Simulation summary

HMnOCl (Cmc2₁, #36) by PBEsol+U → net moment 0.0 μB/atom
Sc₃FeSn (Pm3̄m, #221) by PET-OMat-S (machine-learned potential) → bulk modulus 65 GPa
InAlPSb (P3m1) by r2SCAN → bulk modulus 61 GPa
Al4CO4 (Cmc21), +2% biaxial strain in the (001) plane, other dimensions held by LAK → calculated band gap 4.3 eV